Computed values

formula  space group  case  method  remark  result
Ag2CuPS4  I-4  -  vdW-DF2  -  computed widest gap in the density of states around EF 0.658 eV; computed ε(lowest unoccupied) − ε(highest occupied) 0.658 eV
C15 Fe2Zr  Fd-3m  Zr_Fe (q = 0), 24-site supercell, μ_Fe at the Fe-rich limit  DFT (PBEsol)  -  formation enthalpy 2.33 eV
MoSi2-type PdTi2  -  Ge_Pd, 1 of 9 replaced  r2SCAN meta-GGA  -  substitution energy 0.27 eV
GaAuZr4  P4/mcc  -  PET-OMat-S (machine-learned potential)  -  volume 20.9 Å3/atom
rock-salt GdP  -  -  SCAN+rVV10  -  computed Eg 0.00 eV
B2 AlRu  Pm-3m  Nb_Al, 1 of 16 replaced  AM05  doubtful: it includes the strain energy of another functional's geometry  substitution energy -0.20 eV
Ag2SiSe3  Cmc2_1  (010) slab, 10.8 Å slab  DFT (PBEsol)  -  ionisation energy 5.28 eV
ScSbSe2Te  P1  Se_i (q = 0), supercell size: 40 atoms  HLE16  -  computed widest gap in the density of states around EF 1.123 eV; computed ε(lowest unoccupied) − ε(highest occupied) 1.123 eV
Sc2O2ClBr  Pmm2  sheet, 3 layers  r²SCAN+D3(BJ)  -  electron band mass 1.17 m_0
VMo4  C2/m  -  HSE06 hybrid DFT  -  density of states within about 0.2 eV of the Fermi energy 0.410 states/eV per atom
NiSi  Pmmn  Co substituting for Ni, 1 in 16  DFT (PBEsol)  -  density of states within about 0.4 eV of the Fermi energy 0.257 states/eV per atom
Ba2Al  C2/m  (010) surface, 6.8 Å film  vdW-DF2  -  density of states within about 0.2 eV of the Fermi energy 1.407 states/eV per atom
Sn4PSe3  I4/mmm  (100) surface, 8.7 Å film  HSE06 hybrid DFT  -  density of states within about 0.2 eV of the Fermi energy 0.167 states/eV per atom
YLa2B6  R-3m  -  RPA@r²SCAN  doubtful: it includes the strain energy of another functional's geometry  ΔE_mix vs. P6/mmm YB2 and P6/mmm LaB2 35.04 meV atom⁻¹
TiZr2Co2Ge4  Cm  -  PET-OMat-S (machine-learned potential)  -  bulk modulus 137 GPa
TaNb4TiC6  P1  V_C (q = 0) (next to 4 Nb and 2 Ti), supercell size: 36 atoms  HSE12s  -  density of states within about 0.4 eV of the Fermi energy 0.274 states/eV per atom
RhTiSc  P4/nmm  Au_Rh, 1 of 8 replaced  r2SCAN meta-GGA  -  a 3.072 Å; c-axis lattice parameter 11.34 Å; mean dopant–neighbour distance over the 13 closest atoms 2.913 Å; relative change in volume per atom 0.744 %
Fe8NbY3  Cm  V_Y (q = 0) (next to 12 Fe, 3 Nb and 1 Y), supercell size: 36 atoms  r²SCAN+rVV10  -  density of states within about 0.4 eV of the Fermi energy 0.794 states/eV per atom; spin polarisation of the electronic states near the Fermi level -52.18 %; total spin magnetic moment of the cell 43.71 Bohr magnetons; largest atomic spin magnetic moment 2.655 Bohr magnetons
chalcopyrite In0.5Ga0.5Sb  -  (110) slab, 11.2 Å slab  r²SCAN+rVV10  doubtful: it includes the strain energy of another functional's geometry  surface formation energy 0.62 J m⁻²
V2PdS2Se4  C2/m  nanosheet, 2-layer slab  r²SCAN+rVV10  -  density of states within about 0.2 eV of the Fermi energy 0.238 states/eV per atom
WAg2Se4  I-42m  nanosheet, 1 layer thick  HSE06+BSE  -  EB of the lowest-lying direct exciton 1.206 eV; first bright exciton energy EX 1.659 eV
HfTiCrN3  P3m1  (11-20) slab, 9.2 Å slab  HSE06 hybrid DFT  not the ground state  largest atomic spin magnetic moment 2.617 Bohr magnetons
Ga3NPSb  P3m1  (11-20) surface, 3.7 Å film  r2SCAN meta-GGA  -  CBM depth below vacuum 3.47 eV
NbTi3Zr2N6  Pmm2  V_N (q = 0) (site 6 of 6), 48-atom supercell, referenced to the pure elements  r2SCAN meta-GGA  -  formation enthalpy 2.58 eV